Computed values

We ran PET-MAD-S 1.6 (machine-learned potential) on the (100) surface of ZrNb2N (space group P4/nmm) (6.6 Å film) and found that its surface energy is 2.61 J/m². When a (001) thin film of ScZrBi (thickness ≈ 8 Å, indices referred to the ordered cell, Hf substituted for the outermost Sc) is calculated with mTASK, the density of states within about 0.2 eV of the Fermi level is 0.920 states/eV per atom. When Cl substituting for B in La3Pt9ZnB2 (space group P-3m1) (1 in 4) is calculated with MACE-MPA-0 (machine-learned potential), the substitution energy is 0.70 eV. We ran r²SCAN on Al<sub>6</sub>P<sub>3</sub>AsSb<sub>2</sub> (space group Pm, No. 6) and found that its theoretical widest gap near the Fermi level is 1.043 eV and its theoretical gap between filled and empty levels is 1.043 eV.